Computed values

When ScAlN2 [#115] (+1% equibiaxial strain in (110)) is calculated with PET-MAD-S 1.6+D3(BJ) (machine-learned potential), the strain-induced change in total energy is 1.478 meV atom⁻¹ and the direction-averaged in-plane stress σip (positive for tension) is 1.787 GPa.
When Mg2Zn2S3Te [R3m] (+1.5% biaxial strain in the (0001) plane) is calculated with TM, the strain-induced change in total energy is 4.047 meV atom⁻¹ and the direction-averaged in-plane stress σip (positive for tension) is 1.548 GPa.
When 2H-tin(IV) sulfide [#164] (uniaxial [1-100] strain of -1%) is calculated with PET-OMAD-S+D3(BJ) (machine-learned potential), the strain-induced change in total energy is 0.689 meV atom⁻¹ and the uniaxial stress (tension positive) is -1.080 GPa.
We ran PBEsol+U on 2H-YCuO2 (uniaxial [0001] strain of +0.8%) and found that its strain-induced change in total energy is 0.593 meV atom⁻¹ and its uniaxial stress (tension positive) is 1.741 GPa.
When Mg2PN3 [#36] (uniaxial [001] strain of -1%) is calculated with BLYP, the strain-induced change in total energy is 0.547 meV atom⁻¹ and the uniaxial stress (tension positive) is -1.438 GPa.
When FrTl2NbS4 [I-42m] (+1.6% uniaxial strain along [110], other dimensions held) is calculated with GGA-PBEsol, the strain-induced change in total energy is 0.824 meV atom⁻¹ and the uniaxial stress (tension positive) is 0.540 GPa.
We ran MACE-MPA-0 (machine-learned potential) on K2Li2PtO4 [#12] ([001] axis strained by +1%, remaining dimensions unchanged) and found that its strain-induced change in total energy is 0.416 meV atom⁻¹ and its uniaxial stress (tension positive) is 1.033 GPa.
When Sc3Pd2Ni [#123] (uniaxial [110] strain of -3%) is calculated with r²SCAN (remark: doubtful), the strain-induced change in total energy is 5.329 meV atom⁻¹.
When YSeI [#59] (-2% equibiaxial strain in (001)) is calculated with optB88-vdW, the strain-induced change in total energy is 7.369 meV atom⁻¹ and the direction-averaged in-plane stress σip (positive for tension) is -1.693 GPa.
When Nb2O2IBr3 [#1] (uniaxial [010] strain of +1%) is calculated with rVV10, the strain-induced change in total energy is 0.645 meV atom⁻¹ and the uniaxial stress (tension positive) is 0.849 GPa.
When HfSn4S6Se4 [P3m1] (-1.5% biaxial strain in the (0001) plane) is calculated with rVV10, the strain-induced change in total energy is 4.518 meV atom⁻¹ and the direction-averaged in-plane stress σip (positive for tension) is -2.003 GPa.
We ran optB88-vdW on ScO2 (scandium dioxide) [#12] (uniaxial [100] strain of +3%) and found that its strain-induced change in total energy is 6.826 meV atom⁻¹ and its uniaxial stress (tension positive) is 7.144 GPa.
We ran r²SCAN+SOC on LuSc3S4F4 [#107] (+2.25% equibiaxial strain in (110)) and found that its strain-induced change in total energy is 7.942 meV atom⁻¹ and its direction-averaged in-plane stress σip (positive for tension) is 3.724 GPa.
When orthorhombic nickel monosilicide [#62] (uniaxial [100] strain of +2%) is calculated with GFN1-xTB (tight binding) (remark: doubtful: it relaxed to a cell whose proportions differ from the given one's by over 8%), the strain-induced change in total energy is 1.232 meV atom⁻¹ and the uniaxial stress (tension positive) is 1.671 GPa.
When Ti3MoSi2 [#42] ([010] axis strained by +2%, remaining dimensions unchanged) is calculated with MACE-MPA-0 (machine-learned potential), the strain-induced change in total energy is 5.467 meV atom⁻¹ and the uniaxial stress (tension positive) is 5.723 GPa.
When Na2LaO6I [#148] (+2% biaxial strain parallel to (11-20), zero out-of-plane strain) is calculated with MACE-MPA-0 (machine-learned potential), the strain-induced change in total energy is 6.064 meV atom⁻¹ and the direction-averaged in-plane stress σip (positive for tension) is 3.250 GPa.
When CaBeF4 (calcium tetrafluoroberyllate) [#88] (+5.4% shear, axes [110] and [001]) is calculated with optPBE-vdW, the strain-induced change in total energy is 4.505 meV atom⁻¹ and the shearing stress is 2.358 GPa.
When In2GaAsPSb [#8] (+1.12% shear, axes [100] and [010]) is calculated with SOGGA, the strain-induced change in total energy is 0.238 meV atom⁻¹ and the shearing stress is 0.253 GPa.
When Ag2ZnSiS4 [Pc] (+3% biaxial strain in the (010) plane, other dimensions held) is calculated with r²SCAN, the strain-induced change in total energy is 16.70 meV atom⁻¹ and the direction-averaged in-plane stress σip (positive for tension) is 3.939 GPa.
We ran GGA-PBEsol on B3 aluminium phosphide (-3% equibiaxial strain in (111)) and found that its strain-induced change in total energy is 22.39 meV atom⁻¹ and its direction-averaged in-plane stress σip (positive for tension) is -6.039 GPa.
We ran r²SCAN-L on half-Heusler titanium cobalt antimonide (uniaxial [110] strain of -3%) and found that its strain-induced change in total energy is 9.935 meV atom⁻¹ and its uniaxial stress (tension positive) is -5.998 GPa.
When ScRuCo2C [#123] (-1% equibiaxial strain in (001)) is calculated with PET-OMat-S (machine-learned potential), the strain-induced change in total energy is 3.206 meV atom⁻¹ and the direction-averaged in-plane stress σip (positive for tension) is -4.371 GPa.
We ran TM on LiIn2SbTe2 [#119] (+1.5% equibiaxial strain in (110)) and found that its strain-induced change in total energy is 1.240 meV atom⁻¹ and its direction-averaged in-plane stress σip (positive for tension) is 0.505 GPa.
We ran SG4 on elemental silicon-III (uniaxial [001] strain of +3%) and found that its strain-induced change in total energy is 7.326 meV atom⁻¹ and its uniaxial stress (tension positive) is 4.241 GPa.
We ran PET-MAD-S 1.6 (machine-learned potential) on WZ indium(III) phosphide (uniaxial [1-100] strain of +0.75%) and found that its strain-induced change in total energy is 0.367 meV atom⁻¹ and its uniaxial stress (tension positive) is 0.615 GPa.
When half-Heusler HfPdSn [F-43m] (+1.2% biaxial strain in the (111) plane) is calculated with GGA-PBEsol, the strain-induced change in total energy is 4.449 meV atom⁻¹ and the direction-averaged in-plane stress σip (positive for tension) is 2.949 GPa.
We ran PET-MAD-S 1.6 (machine-learned potential) on Nb6InSn [Pm-3] (-2% uniaxial strain along [001]) and found that its strain-induced change in total energy is 3.893 meV atom⁻¹ and its uniaxial stress (tension positive) is -3.351 GPa.
We ran PET-OMAD-S (machine-learned potential) on GaAlP2 [P-4m2] (-0.5% biaxial strain in the (001) plane) and found that its strain-induced change in total energy is 0.376 meV atom⁻¹ and its direction-averaged in-plane stress σip (positive for tension) is -0.597 GPa.
When AlN (aluminium nitride) [#225] (-3% biaxial strain parallel to (110), zero out-of-plane strain) is calculated with r²SCAN+rVV10, the strain-induced change in total energy is 37.45 meV atom⁻¹ and the direction-averaged in-plane stress σip (positive for tension) is -25.93 GPa.
When InGaSSe [#186] (+0.75% shear, axes [1-100] and [0001]) is calculated with MACE-MPA-0+D3(BJ) (machine-learned potential), the strain-induced change in total energy is 0.048 meV atom⁻¹ and the shearing stress is 0.078 GPa.
We ran GFN1-xTB (tight binding) on B2NP [#115] ([001] axis strained by +2%, remaining dimensions unchanged) and found that its strain-induced change in total energy is 4.964 meV atom⁻¹ and its uniaxial stress (tension positive) is 8.875 GPa.
When Ga6AlAsSb6 [#44] (uniaxial [100] strain of -0.5%) is calculated with GGA-PBEsol, the strain-induced change in total energy is 0.187 meV atom⁻¹ and the uniaxial stress (tension positive) is -0.433 GPa.